Computed values

LDA run on BiAlO3 in R3m, +1.5% biaxial strain in the (0001) plane finished: hole mass (harmonic mean over directions) = 1.387 m_e, energy relative to the unstrained cell = 6.361 meV/atom, mean in-plane stress, positive in tension = 6.119 GPa
WC run on PbCaZr2O6 in I-42m, No. 121 finished: hole mass (harmonic mean over directions) = 1.335 m_e